{"formula": "HfMnHg", "sg": "P4/nmm", "xc": "r²SCAN", "ρ_calc [g/cm^3]": 12.73, "cohesive energy [eV/atom]": 3.42, "DOS at the Fermi level [per eV per atom]": 0.418}